Task: estimate the DFT (r2SCAN) result for anatase TiO2 (I41/amd) with H on 3.12% of the O sites (1.8×10²¹ cm⁻³) (periodic array of neutral dopants, at the undoped r2SCAN lattice, no spin-orbit coupling) (remark: the same calculation in HSE06 missed its lab check).
Answer: optical effective mass along the c axis (undoped host, rigid bands, same electron concentration) 13.7 m₀ and optical effective mass normal to c of the undoped host at the same electron density in the rigid-band approximation 0.760 m₀

Task: estimate the LAK on r2SCAN geometries result for α-Ga2O3 (R-3c) doped with Hf on 3.12% of the Ga sites (1.3×10²¹ cm⁻³) (neutral dopants in a periodic supercell, undoped r2SCAN lattice parameters, without SOC) (remark: the same calculation in HSE06 missed its lab check).
Answer: optical effective mass along the c axis (undoped host, rigid bands, same electron concentration) 0.455 m₀ and optical effective mass normal to c of the undoped host at the same electron density in the rigid-band approximation 0.430 m₀

Task: estimate the HSE06 on r2SCAN geometries result for P-4m2 Si3Ge with 7.5×10²⁰ Tl atoms/cm³ occupying 2.08% of the Si positions (ordered alloy host, neutral dopants in a periodic supercell, site with 2 Si and 2 Ge neighbors, lattice fixed at undoped r2SCAN values, C_2v site, without spin-orbit coupling) (remark: this method missed its lab check; another form is close in energy, and other methods may prefer it).
Answer: c-axis optical mass m*_opt (undoped host, rigid bands, same hole concentration) 0.347 m₀ and optical effective mass in the plane normal to c of the pure host with the Fermi level rigidly shifted to give the same hole density 0.349 m₀

Task: estimate the DFT (r2SCAN) result for Se-doped InN (P63mc, 1.39% of N sites substituted, 4.5×10²⁰ cm⁻³) (neutral dopants in a periodic supercell, undoped r2SCAN lattice parameters, without SOC) (remark: the same calculation in HSE06 missed its lab check).
Answer: optical effective mass along the c axis (undoped host, rigid bands, same electron concentration) 0.314 m₀ and optical effective mass normal to c of the undoped host at the same electron density in the rigid-band approximation 0.344 m₀

Q: What does r2SCAN on r2SCAN+rVV10 geometries give for 2H-MoS2:Sb (P63/mmc, [Sb] = 7.7×10²⁰ cm⁻³, 2.08% of S sites) (layered crystal in bulk form, neutral dopant superlattice, r2SCAN+rVV10 cell parameters of the undoped host, SOC excluded) (remark: the same calculation in HSE06 missed its lab check)?
A: The c-axis optical mass m*_opt (undoped host, rigid bands, same hole concentration) is 1.07 m₀ and the optical effective mass in the plane normal to c of the pure host with the Fermi level rigidly shifted to give the same hole density is 0.781 m₀.

Q: What does HSE06 on r2SCAN geometries give for R3m-phase InGaZnO4 doped on the In site at Re/(Re + In) = 11.1 at.% (1.4×10²¹ Re atoms/cm³) (Ga/Zn layer-ordered crystal, periodic neutral dopants, pristine r2SCAN cell, no SOC) (remark: this method missed its lab check)?
A: The optical effective mass along the c axis (undoped host, rigid bands, same electron concentration) is 0.534 m₀ and the optical effective mass normal to c of the undoped host at the same electron density in the rigid-band approximation is 0.424 m₀.

Q: What does DFT (r2SCAN) give for Be-doped 4H-SiC (P6₃mc, 1.3×10²¹ cm⁻³, 2.78% of Si sites substituted) (neutral impurity under periodic boundary conditions, hexagonal-layer site surrounded by 4 C, site-symmetry group 3m, cell held at the undoped r2SCAN lattice, without spin-orbit coupling) (remark: the same calculation in HSE06 missed its lab check; another form is close in energy, and other methods may prefer it)?
A: The c-axis optical mass m*_opt (undoped host, rigid bands, same hole concentration) is 1.08 m₀ and the optical effective mass in the plane normal to c of the pure host with the Fermi level rigidly shifted to give the same hole density is 1.15 m₀.

Q: What does TASK on r2SCAN geometries give for GaN:Hf (P63mc, [Hf] = 2.7×10²¹ cm⁻³, 6.25% of Ga sites) (neutral dopants in a periodic supercell, undoped r2SCAN lattice parameters, without SOC) (remark: the same calculation in HSE06 missed its lab check)?
A: The optical effective mass along the c axis (undoped host, rigid bands, same electron concentration) is 0.557 m₀ and the optical effective mass normal to c of the undoped host at the same electron density in the rigid-band approximation is 0.629 m₀.